Simulation summary

Crystal & System & Method & Change of the net moment by a vacancy [μB] \\
\hline
orthorhombic O12W3Y2 & neutral V(W) defect & r2SCAN meta-GGA & 2 \\